Computed values

1. CHOH on the (211) surface of iridium precovered with 12.8 fluorine atoms per nm², periodic surface cell of 1.09 square nanometres: RPBE//rev-vdW-DF2 (remark: the same calculation in rev-vdW-DF2 missed its lab check on clean surfaces) E_form (ref. CH₄(g), H₂O(g), H₂(g)) 0.95 eV, E_ads − E_ads(clean surface), positive if weaker -0.15 eV